a polar o-phase (Pca21) HfO$_2$ (110) film with 8 layers of metal ions and vacuum on both sides (polar axis c, with 5 H2O taken up on each face per 36 Å² cell) was studied in r2SCAN+rVV10 (remark: not checked against measurements; some molecules are loosely bound and turn easily; sensitive to the arrangement of H), where its cation Bader charge averaged over cation layer 7 (layer 1 at the face with the higher vacuum level) equals 2.66 e and its cation Bader charge averaged over cation layer 8 (layer 1 at the face with the higher vacuum level) equals 2.68 e. Within r2SCAN+rVV10, a freestanding ZrO$_2$ membrane with ($\bar{1}$01) faces and 8 cation layers, derived from the monoclinic P21/c polymorph (with 1 × (O added as a peroxide) on each face per 35 Å² cell) (remark: not checked against measurements) is found to have a cation Bader charge averaged over cation layer 7 (layer 1 at the face with the higher vacuum level) of 2.67 e and a cation Bader charge averaged over cation layer 8 (layer 1 at the face with the higher vacuum level) of 2.61 e. a free-standing (101) film of 8 cation layers cut from polar orthorhombic (Pca21) Hf0.5Zr0.5O2 (polar axis c, Hf and Zr in alternate planes, with 1 H2O taken up on each face per 37 Å² cell) was studied in r2SCAN+rVV10 (remark: not checked against measurements; it may have no barrier to the lower form; only metastable), where its mean Bader charge of the cations in cation layer 7 from the face the polarization points toward equals 2.66 e and its mean Bader charge of the cations in cation layer 8 from the face the polarization points toward equals 2.64 e.